With r²SCAN, we obtain for orthorhombic MgPdAu in Cmcm a 44 component of the elastic stiffness tensor in Voigt notation of 62.5 GPa, a 55 component of the elastic stiffness tensor in Voigt notation of 63.1 GPa and a 66 component of the elastic stiffness tensor in Voigt notation of 37.2 GPa.

Calculations on orthorhombic EuPtCd in Pnma with r²SCAN yield a 11 component of the elastic stiffness tensor in Voigt notation of 109 GPa, a 12 component of the elastic stiffness tensor in Voigt notation of 59.8 GPa, a 13 component of the elastic stiffness tensor in Voigt notation of 49.5 GPa, a 22 component of the elastic stiffness tensor in Voigt notation of 99.3 GPa, a 23 component of the elastic stiffness tensor in Voigt notation of 70.8 GPa and a 33 component of the elastic stiffness tensor in Voigt notation of 122 GPa.

With r2SCAN+rVV10, we obtain for tetragonal lutetium oxide bromide (LuOBr) in P4/nmm a 11 component of the elastic stiffness tensor in Voigt notation of 163 GPa, a 12 component of the elastic stiffness tensor in Voigt notation of 41.3 GPa, a 13 component of the elastic stiffness tensor in Voigt notation of 17.4 GPa, a 33 component of the elastic stiffness tensor in Voigt notation of 31.9 GPa, a 44 component of the elastic stiffness tensor in Voigt notation of 15.9 GPa and a 66 component of the elastic stiffness tensor in Voigt notation of 56.3 GPa.

With r²SCAN, we obtain for tetragonal La₈Ti in I4/mmm a 11 component of the elastic stiffness tensor in Voigt notation of 51.0 GPa, a 12 component of the elastic stiffness tensor in Voigt notation of 7.8 GPa, a 13 component of the elastic stiffness tensor in Voigt notation of 18.2 GPa, a 33 component of the elastic stiffness tensor in Voigt notation of 40.6 GPa, a 44 component of the elastic stiffness tensor in Voigt notation of 19.1 GPa and a 66 component of the elastic stiffness tensor in Voigt notation of 7.6 GPa.

With r2SCAN+rVV10, we obtain for tetragonal Cd₂GeSiAs₄ in I4̄ a 11 component of the elastic stiffness tensor in Voigt notation of 101 GPa, a 12 component of the elastic stiffness tensor in Voigt notation of 50.7 GPa, a 13 component of the elastic stiffness tensor in Voigt notation of 54.4 GPa, a 33 component of the elastic stiffness tensor in Voigt notation of 86.2 GPa, a 44 component of the elastic stiffness tensor in Voigt notation of 44.7 GPa and a 66 component of the elastic stiffness tensor in Voigt notation of 41.5 GPa.

Calculations on tetragonal ZrNiGa₅ in P4/mmm with r²SCAN yield a 11 component of the elastic stiffness tensor in Voigt notation of 193 GPa, a 12 component of the elastic stiffness tensor in Voigt notation of 45.0 GPa, a 13 component of the elastic stiffness tensor in Voigt notation of 86.2 GPa, a 33 component of the elastic stiffness tensor in Voigt notation of 180 GPa, a 44 component of the elastic stiffness tensor in Voigt notation of 32.5 GPa and a 66 component of the elastic stiffness tensor in Voigt notation of 50.4 GPa.

With r²SCAN, we obtain for monoclinic Ba₂Ir₂ZnSn₃ in Cm a 44 component of the elastic stiffness tensor in Voigt notation of 51.8 GPa, a 55 component of the elastic stiffness tensor in Voigt notation of 23.9 GPa, a 66 component of the elastic stiffness tensor in Voigt notation of 17.3 GPa, a 15 component of the elastic stiffness tensor in Voigt notation of 5.4 GPa, a 25 component of the elastic stiffness tensor in Voigt notation of -2.1 GPa and a 35 component of the elastic stiffness tensor in Voigt notation of -2.3 GPa.

Calculations on monoclinic palladous nitrate (Pd(NO₃)₂) in P2₁/c with r2SCAN+rVV10 yield a 46 component of the elastic stiffness tensor in Voigt notation of -0.8 GPa.

With r²SCAN, we obtain for monoclinic Ca₂PdRuO₆ in C2/m a 46 component of the elastic stiffness tensor in Voigt notation of -14.3 GPa.

With r²SCAN, we obtain for cubic HfCoRhAl in F4̄3m a 11 component of the elastic stiffness tensor in Voigt notation of 279 GPa, a 12 component of the elastic stiffness tensor in Voigt notation of 135 GPa and a 44 component of the elastic stiffness tensor in Voigt notation of 105 GPa.

With r2SCAN+U, we obtain for triclinic Ca₄Ti₄O₁₁ in P1 a 11 component of the elastic stiffness tensor in Voigt notation of 251 GPa, a 12 component of the elastic stiffness tensor in Voigt notation of 105 GPa, a 13 component of the elastic stiffness tensor in Voigt notation of 101 GPa, a 22 component of the elastic stiffness tensor in Voigt notation of 238 GPa, a 23 component of the elastic stiffness tensor in Voigt notation of 99.5 GPa and a 33 component of the elastic stiffness tensor in Voigt notation of 315 GPa.

With r²SCAN, we obtain for orthorhombic chromium diarsenide (CrAs₂) in Pnnm a 11 component of the elastic stiffness tensor in Voigt notation of 208 GPa, a 12 component of the elastic stiffness tensor in Voigt notation of 61.7 GPa, a 13 component of the elastic stiffness tensor in Voigt notation of 64.7 GPa, a 22 component of the elastic stiffness tensor in Voigt notation of 223 GPa, a 23 component of the elastic stiffness tensor in Voigt notation of 31.1 GPa and a 33 component of the elastic stiffness tensor in Voigt notation of 142 GPa.

With r²SCAN, we obtain for orthorhombic Y₃HfP₄ in Cmmm a 44 component of the elastic stiffness tensor in Voigt notation of 57.7 GPa, a 55 component of the elastic stiffness tensor in Voigt notation of 106 GPa and a 66 component of the elastic stiffness tensor in Voigt notation of 58.5 GPa.

Calculations on Fe5Co2 in C2/m with r²SCAN yield a 46 component of the elastic stiffness tensor in Voigt notation of 0.6 GPa.

With r²SCAN, we obtain for Na6P4O10·4H2O in P-1 a 11 component of the elastic stiffness tensor in Voigt notation of 73.1 GPa, a 12 component of the elastic stiffness tensor in Voigt notation of 30.4 GPa, a 13 component of the elastic stiffness tensor in Voigt notation of 21.7 GPa, a 22 component of the elastic stiffness tensor in Voigt notation of 68.3 GPa, a 23 component of the elastic stiffness tensor in Voigt notation of 25.8 GPa and a 33 component of the elastic stiffness tensor in Voigt notation of 75.6 GPa.

With r2SCAN+rVV10, we obtain for triclinic C₁₇H₁₂ClNO in P1̄ a 24 component of the elastic stiffness tensor in Voigt notation of -0.3 GPa, a 25 component of the elastic stiffness tensor in Voigt notation of 0.7 GPa, a 26 component of the elastic stiffness tensor in Voigt notation of 3.1 GPa, a 34 component of the elastic stiffness tensor in Voigt notation of -0.7 GPa, a 35 component of the elastic stiffness tensor in Voigt notation of -1.0 GPa and a 36 component of the elastic stiffness tensor in Voigt notation of 0.1 GPa.

Calculations on monoclinic Ba₂Mg₃Ga₂ in C2/m with r²SCAN yield a 11 component of the elastic stiffness tensor in Voigt notation of 55.3 GPa, a 12 component of the elastic stiffness tensor in Voigt notation of 7.2 GPa, a 13 component of the elastic stiffness tensor in Voigt notation of 24.8 GPa, a 22 component of the elastic stiffness tensor in Voigt notation of 72.1 GPa, a 23 component of the elastic stiffness tensor in Voigt notation of 15.5 GPa and a 33 component of the elastic stiffness tensor in Voigt notation of 44.3 GPa.

Calculations on monoclinic NaPr₂OsO₆ in P2₁/c with r²SCAN yield a 11 component of the elastic stiffness tensor in Voigt notation of 191 GPa, a 12 component of the elastic stiffness tensor in Voigt notation of 101 GPa, a 13 component of the elastic stiffness tensor in Voigt notation of 75.9 GPa, a 22 component of the elastic stiffness tensor in Voigt notation of 193 GPa, a 23 component of the elastic stiffness tensor in Voigt notation of 88.3 GPa and a 33 component of the elastic stiffness tensor in Voigt notation of 196 GPa.

Calculations on trigonal Nb₄W₃Mo₂ in P3̄m1 with r²SCAN yield a 11 component of the elastic stiffness tensor in Voigt notation of 363 GPa, a 12 component of the elastic stiffness tensor in Voigt notation of 177 GPa, a 13 component of the elastic stiffness tensor in Voigt notation of 191 GPa, a 33 component of the elastic stiffness tensor in Voigt notation of 342 GPa, a 44 component of the elastic stiffness tensor in Voigt notation of 114 GPa and a 14 component of the elastic stiffness tensor in Voigt notation of 26.8 GPa.

Calculations on triclinic C₁₄H₁₂O₄ in P1̄ with r2SCAN+rVV10 yield a 44 component of the elastic stiffness tensor in Voigt notation of 18.2 GPa, a 55 component of the elastic stiffness tensor in Voigt notation of 9.2 GPa, a 66 component of the elastic stiffness tensor in Voigt notation of 7.3 GPa, a 14 component of the elastic stiffness tensor in Voigt notation of 0.2 GPa, a 15 component of the elastic stiffness tensor in Voigt notation of 4.8 GPa and a 16 component of the elastic stiffness tensor in Voigt notation of -2.2 GPa.

With r2SCAN+U+rVV10, we obtain for C6H10BaNiO11 in Cc a 44 component of the elastic stiffness tensor in Voigt notation of 14.5 GPa, a 55 component of the elastic stiffness tensor in Voigt notation of 11.1 GPa, a 66 component of the elastic stiffness tensor in Voigt notation of 17.3 GPa, a 15 component of the elastic stiffness tensor in Voigt notation of 4.3 GPa, a 25 component of the elastic stiffness tensor in Voigt notation of 1.1 GPa and a 35 component of the elastic stiffness tensor in Voigt notation of 2.0 GPa.

Calculations on Zr4CoCuAs2 in Pm with r²SCAN yield a 11 component of the elastic stiffness tensor in Voigt notation of 274 GPa, a 12 component of the elastic stiffness tensor in Voigt notation of 87.5 GPa, a 13 component of the elastic stiffness tensor in Voigt notation of 80.2 GPa, a 22 component of the elastic stiffness tensor in Voigt notation of 236 GPa, a 23 component of the elastic stiffness tensor in Voigt notation of 108 GPa and a 33 component of the elastic stiffness tensor in Voigt notation of 209 GPa.

Calculations on tetragonal TiNb₂Ge₂ in P4/mbm with r²SCAN yield a 11 component of the elastic stiffness tensor in Voigt notation of 308 GPa, a 12 component of the elastic stiffness tensor in Voigt notation of 113 GPa, a 13 component of the elastic stiffness tensor in Voigt notation of 113 GPa, a 33 component of the elastic stiffness tensor in Voigt notation of 292 GPa, a 44 component of the elastic stiffness tensor in Voigt notation of 127 GPa and a 66 component of the elastic stiffness tensor in Voigt notation of 103 GPa.

Calculations on triclinic Cu₄Mo₅O₁₇ in P1̄ with r²SCAN yield a 11 component of the elastic stiffness tensor in Voigt notation of 113 GPa, a 12 component of the elastic stiffness tensor in Voigt notation of 65.7 GPa, a 13 component of the elastic stiffness tensor in Voigt notation of 55.9 GPa, a 22 component of the elastic stiffness tensor in Voigt notation of 151 GPa, a 23 component of the elastic stiffness tensor in Voigt notation of 80.0 GPa and a 33 component of the elastic stiffness tensor in Voigt notation of 127 GPa.

With r2SCAN+rVV10, we obtain for orthorhombic Ba₆Au₂Al in Fmmm a 11 component of the elastic stiffness tensor in Voigt notation of 35.0 GPa, a 12 component of the elastic stiffness tensor in Voigt notation of 9.6 GPa, a 13 component of the elastic stiffness tensor in Voigt notation of 13.3 GPa, a 22 component of the elastic stiffness tensor in Voigt notation of 26.7 GPa, a 23 component of the elastic stiffness tensor in Voigt notation of 9.6 GPa and a 33 component of the elastic stiffness tensor in Voigt notation of 36.6 GPa.

Calculations on monoclinic Ba₂Ru₂Ge₂C in C2/m with r²SCAN yield a 46 component of the elastic stiffness tensor in Voigt notation of 1.4 GPa.

With r²SCAN, we obtain for rhombohedral BaSr₂Al₉ in R3̄m a 11 component of the elastic stiffness tensor in Voigt notation of 97.9 GPa, a 12 component of the elastic stiffness tensor in Voigt notation of 27.1 GPa, a 13 component of the elastic stiffness tensor in Voigt notation of 34.0 GPa, a 33 component of the elastic stiffness tensor in Voigt notation of 110 GPa, a 44 component of the elastic stiffness tensor in Voigt notation of 37.8 GPa and a 14 component of the elastic stiffness tensor in Voigt notation of -6.2 GPa.

With r²SCAN, we obtain for TaPt7 in C2/m a 11 component of the elastic stiffness tensor in Voigt notation of 370 GPa, a 12 component of the elastic stiffness tensor in Voigt notation of 240 GPa, a 13 component of the elastic stiffness tensor in Voigt notation of 198 GPa, a 22 component of the elastic stiffness tensor in Voigt notation of 365 GPa, a 23 component of the elastic stiffness tensor in Voigt notation of 231 GPa and a 33 component of the elastic stiffness tensor in Voigt notation of 396 GPa.

With r²SCAN, we obtain for hexagonal YHfCu₂Ga₂ in P6̄m2 a 11 component of the elastic stiffness tensor in Voigt notation of 218 GPa, a 12 component of the elastic stiffness tensor in Voigt notation of 64.9 GPa, a 13 component of the elastic stiffness tensor in Voigt notation of 67.8 GPa, a 33 component of the elastic stiffness tensor in Voigt notation of 143 GPa and a 44 component of the elastic stiffness tensor in Voigt notation of 67.7 GPa.

Calculations on monoclinic CaLaFeTiO₆ in Pc with r2SCAN+U yield a 46 component of the elastic stiffness tensor in Voigt notation of -1.0 GPa.

Calculations on AuInO2 in R-3m with r²SCAN yield a 11 component of the elastic stiffness tensor in Voigt notation of 185 GPa, a 12 component of the elastic stiffness tensor in Voigt notation of 82.2 GPa, a 13 component of the elastic stiffness tensor in Voigt notation of 113 GPa, a 33 component of the elastic stiffness tensor in Voigt notation of 351 GPa, a 44 component of the elastic stiffness tensor in Voigt notation of 15.6 GPa and a 14 component of the elastic stiffness tensor in Voigt notation of 1.1 GPa.

Calculations on monoclinic ZrTa₂Te₆ in C2/m with r2SCAN+rVV10 yield a 46 component of the elastic stiffness tensor in Voigt notation of 11.6 GPa.